DFT results

[the Hubbard-I limit (on PBEsol, with multiplets scaled as the lanthanides' are)] Na2AcCmPo4 in I-4m2: f-ion valence in the Hubbard-I approximation = 3, Hubbard-I charge-transfer energy Δ_CT (filled bands → f shell) = 3.4 eV